Computed values

HSE06 gives CuGaTe4Zn2 (#121) a calculated minimum direct energy gap of 1.70 eV. r2SCAN gives NP2Ti6 (#12) a crystallographic density D_x of 4.85 g/cm^3, an energy above the convex hull of competing phases of 22 meV atom⁻¹, a cohesion energy of 5.66 eV atom⁻¹ and a N(E_F) of 0.69 per eV per atom. r2SCAN gives Er2RhPd (P4/mmm) a crystallographic density D_x of 11.40 g/cm^3, an energy above the convex hull of competing phases of 21 meV atom⁻¹ and a N(E_F) of 0.47 per eV per atom. r2SCAN predicts that Ir2MnRhSi2 (#11) has an energy above the convex hull of competing phases of 3 meV atom⁻¹.